Q: What does r²SCAN shifted to the HSE06 gap give for Pb₃O₃H₂I₂ (space group C2/m)?
A: The refractive index at 589 nm (at 29° from a) is 2.16, the refractive index at 589 nm (along b) is 2.29 and the refractive index at 589 nm (at 13° from c) is 2.47.

Q: What does r²SCAN+rVV10 shifted to the HSE06 gap give for AgSbSeS (space group R3m)?
A: The refractive index at 589 nm (across c) is 5.29 and the refractive index at 589 nm (along c) is 3.52.

Q: What does r²SCAN shifted to the HSE06 gap give for UPb₂TeO₈ (space group P2₁/c)?
A: The refractive index at 589 nm (at 8° from c) is 2.13, the refractive index at 589 nm (along b) is 2.15 and the refractive index at 589 nm (nearly perpendicular to the bc plane) is 2.23.

Q: What does r²SCAN+rVV10 shifted to the HSE06 gap give for Tl₃FrCl₄ (space group Cmmm)?
A: The refractive index at 589 nm (along a) is 2.00, the refractive index at 589 nm (along b) is 2.01 and the refractive index at 589 nm (along c) is 2.01.

Task: estimate the r²SCAN shifted to the HSE06 gap result for Sc₃Mn₃Se₈ (space group R-3m).
Answer: refractive index at 589 nm (across c) 2.73 and refractive index at 589 nm (along c) 2.83

Task: estimate the r²SCAN shifted to the HSE06 gap result for TiZrCa₂O₆ (space group P2₁/c).
Answer: refractive index at 589 nm (nearly perpendicular to the ab plane) 2.14, refractive index at 589 nm (at 4° from a) 2.15 and refractive index at 589 nm (along b) 2.16

Task: estimate the r²SCAN shifted to the HSE06 gap + SOC result for Cs2ZrBi2 (space group Ibam).
Answer: refractive index at 589 nm (along a) 2.72, refractive index at 589 nm (along b) 2.66 and refractive index at 589 nm (along c) 3.38

Task: estimate the r²SCAN+rVV10 shifted to the HSE06 gap result for C₁₂H₁₃NO₈ (space group P-1).
Answer: refractive index at 589 nm (nearly perpendicular to the bc plane) 1.53, refractive index at 589 nm (at 30° from c) 1.80 and refractive index at 589 nm (at 24° from b) 1.85